| Compound | Space group | Case | Method | Remark | Result |
|---|---|---|---|---|---|
| fluorinated m-HfO2 (001) surface, bridging F density 7.6 nm⁻², following replacement of 3.8 O nm⁻² at 2 F per O | - | 1.05 nm² slab cell | r2SCAN+rVV10 | the starting surface has a lower form | back-bond scission count per cell 0.0 |
| N_O in amorphous In-Ga-Zn-O (In:Ga:Zn = 10:1:1) | - | n-type limit (E_F at the CBM), ½N2 and ½O2 reservoirs, O site with pre-defect bonds to In of 2.09, 2.15, 2.26 and 2.42 Å | HISS | a learned potential made the glass; not checked against measurements, and a related check on crystals missed; one site in one model; includes a lasting rearrangement of the glass | E_form, charge state +1 5.23 eV |
| gas-phase dissociative electron attachment e⁻ + GeMe2F → GeMe2⁻ + F | - | - | PBE0-D3(BJ)//ωB97X-D3(BJ) | not checked against measurements | thermochemical onset at 0 K 3.77 eV |
| a-SiO2 with a surface OH coverage of 4.1 per nm² | - | reaction O-H* + SiH2(NEt2)2 → O-SiH2(NEt2)* + HNEt2 (SiH2(NEt2)2 = bis(diethylamino)silane) at a full inhibitor layer of (dimethylamino)trimethylsilane (bound by SiMe3(NMe2) + H* → SiC3H9* + C2H7N; 2.8 per nm²), less one molecule per cell,, lateral cell area 1.45 nm², under 10 Pa of gas | transition-state theory on ωB97M-V//r2SCAN+rVV10 | not checked against measurements; one patch of a glass that a learned potential made; the slab has a lower form; with estimated vibrations | common logarithm of the net per-site reaction rate in s⁻¹ at 150 °C, competition from other reactions ignored -2.0; common logarithm of the net per-site reaction rate in s⁻¹ at 250 °C, competition from other reactions ignored -2.3; common logarithm of the net per-site reaction rate in s⁻¹ at 350 °C, competition from other reactions ignored -2.5 |
| amorphous In-Ga-Zn-O (In:Ga:Zn = 4:2:3) | - | O atom (bonded to 2 In and 2 Zn; 2.49 Å from the defect) at an O vacancy holding one H (charge -1; as H on metal; the missing O was bonded to 3 In and 1 Zn; nearest metals In at 1.9 Å, In at 2.2 Å, In at 2.2 Å, In at 2.4 Å and Zn at 2.9 Å) | r²SCAN | such values missed their lab check; a learned potential made the glass; it may ionize in a larger cell; metals trap two of the electrons, and in HSE06 such forms are almost never as stable as charge +1; the sign means little, as η is near 1 | ¹⁷O quadrupole coupling constant (C_Q) 2.88 MHz; electric field gradient asymmetry parameter 0.96 |
| tungsten carbide (WC) | P-6m2, No. 187 | copper diffusion via vacancies, occupying the C lattice site, associated with a missing C atom | optB86b-vdW on r2SCAN geometries | not checked against measurements; activation energies built on it missed their lab check | barrier to migration parallel to the (001) plane 2.56 eV; upper bound on the migration barrier for three-dimensional diffusion 5.29 eV; maximum saddle-point energy of the dopant-moving jumps, with the lowest dopant–vacancy pair as zero 0.67 eV |
| bare Ru(0001) | - | reaction [C4H7O]* + Hf(NMe2)4 → NMe2* + [C4H7O]Hf(NMe2)3* (Hf(NMe2)4 = tetrakis(dimethylamido)hafnium) at a full inhibitor layer of butanal (bound by butanal → C4H7O* + ½ H2; 3.8 per nm²), 1.57 nm² cell | r2SCAN+rVV10 | not checked against measurements; from a constrained structure, not a true saddle | transition-state energy referenced to the reactants at infinite separation 0.43 eV; ΔE‡ (from the adsorbed state) 1.20 eV |
| CH3CH2CH3 adsorbed on the N-terminated (10-11) surface of ε-TaN | - | - | rev-vdW-DF2 | - | nearest surface Ta distance from adsorbate C 2.68 angstrom; nearest surface Ta distance from adsorbate H 2.19 angstrom; d_C–C of the adsorbed species 1.52 angstrom |
| anatase TiO2 supercell of 8 formula units with 1 Ti replaced by Be and 2 H added interstitially | - | space group P1, lowest-energy configuration sampled, fully relaxed at zero pressure, a ≤ b in the parent anatase frame, single domain, strain held fixed, 0 K | LDA | the same calculation in r2SCAN+rVV10 missed its lab check | dielectric constant along b between fields of ±1 MV/cm 41.9; polarization change ΔP along b under a field of 1 MV/cm applied in the stiffer sense 3.61 μC/cm2; W_st (1 MV/cm, E ∥ b, stiffer sense) 1.79 J/cm³; field-induced polarization at 1 MV/cm along b in the softer sense 3.63 μC/cm2; volumetric capacitive energy density at 1 MV cm⁻¹ along b, for the field sign giving the larger induced polarization 1.81 J/cm³ |
| wurtzite aluminum nitride | P6_3mc, No. 186 | arsenic-for-aluminum substitution (AsAl), charge -3, spin 1/2, about C1 symmetry, nucleus: Al with 4 N at 1.87 to 1.95 Å and 1 As at 2.52 Å, 2.52 Å from the atom with the most spin | DD-PBE0 on HSE06 geometries | this charge is never the stable one; the isotropic part lacks core polarization | a_iso(²⁷Al) 26.8 MHz; axial hyperfine coupling constant b of ²⁷Al with A∥ = a + 2b 8.79 MHz |
| cerium dioxide (CeO2) | Fm-3m, No. 225 | cubic fluorite, shear plane (001), shear direction [110], all other σ_ij = 0 | r²SCAN | this method missed its lab check; in r2SCAN an instability sets in before the peak | theoretical shear strength at the first true-stress peak 10.8 GPa; normalized ideal shear strength τ_max/G 0.197 |
| Ga2O3 with an amorphous structure | - | O atom (of a hydroxyl; neighbours Ga at 1.94 Å (which has 5 O), Ga at 1.97 Å (5 O); H at 0.968 Å; 0.97 Å from the defect) at interstitial H (charge +1; as a hydroxyl; nearest metals Ga at 2.4 Å, Ga at 2.5 Å, Ga at 3.0 Å, Ga at 3.3 Å and Ga at 3.4 Å), broadening = 1 eV, energy calibrated to expt. ZnO peak | r2SCAN with a full core hole | such values missed their lab check; a learned potential made the glass | O K-edge absorption onset at a cross section of 0.25 Mb 534.08 eV; E_centroid (O K-edge XAS, 528–548 eV) 539.54 eV; O K-edge XAS peak position (only peak) 535.7 eV |
| Si0.5Ge0.5(100)-(2×1), with one H on each dimer atom | - | etch step (*GeH)(*Si)2SiH + H2O(g) → (*Si)2SiH(OH) + *GeH2 (H2O breaking the Si-Ge dimer bond), at the Si that starts bonded to H at 1.49, Si at 2.35, Si at 2.36 and Ge at 2.46 Å, whose 2.46 Å bond breaks, 1.22 nm² cell | r2SCAN+rVV10 | one random arrangement of the alloy | r(Si–O) (newly formed bond, product) 1.66 angstrom; r(Ge–H) (newly formed bond, product) 1.53 angstrom |
| amorphous Si28B24N54C8H10 cell representing SiBCN with 8 at.% H | - | reaction B-C + H2 → B-H + H-C of one molecule with one B-C bond, one representative reaction site, r(B–C) = 1.55 Å, first shell of attacked B: 2 N + 1 C, of leaving C: 2 B + 2 Si, at 99°, 111° and 118° from the C–B bond | r2SCAN+rVV10 | not checked against measurements; the glass is a bond-switching model; this glass's gap and easiest reactions may be those of defects | encounter complex energy relative to the infinitely separated molecule and glass -0.12 eV |
| 4H-SiC | P63mc | Ni on Si's site, 4H polytype, charge 0, spin 1, on the hexagonal site of Si, about Cs symmetry, nucleus: Si with 4 C at 1.87 to 1.89 Å, 3.11 Å from the atom with the most spin, mean of 2 alike | r2SCAN on HSE06 geometries | the isotropic part lacks core polarization | isotropic ²⁹Si hyperfine parameter A_iso -7.34 MHz; axial component b of the ²⁹Si hyperfine tensor (A∥ = a + 2b) -0.81 MHz |
| Cd-substituted Pbca ZrO2 (antipolar orthorhombic), Cd/(all cations) = 3.12%, compensating O vacancy site fraction = 1.56% | - | zero external stress, random alloy modelled by one Zr31CdO63 SQS | r2SCAN+rVV10 | - | ECN of Cd 5.8; mean bond length of cadmium atoms 2.284 angstrom; ECN of Zr 6.7; mean bond length of zirconium atoms 2.146 angstrom; ECN of O 3.4; mean bond length of oxygen atoms 2.146 angstrom |